clean α-Al<sub>2</sub>O<sub>3</sub>(0001) slab, surface Al atom (bonded to 3 O, and to N of the adsorbate; 0.5 Å above the adsorbate-free surface's top heavy atom) beside the adsorbed product of the step SiH3* → SiH2* + H* (earlier: SiH3(NiPr2) dissociates at its bond to NiPr2), surface coverage 0.73 nm⁻²
functional: r2SCAN ΔSCF on r2SCAN+rVV10 geometries
remark: its lab check passed, but had no case like this; the product may have lower forms
ΔBE(Al 2p3/2) vs. the substrate peak: -0.34 eV
Al 2p3/2 core-level shift excluding final-state screening, relative to the same line of the substrate: -0.51 eV
final-state term of ΔE<sub>B</sub>(Al 2p3/2) relative to the substrate peak: 0.17 eV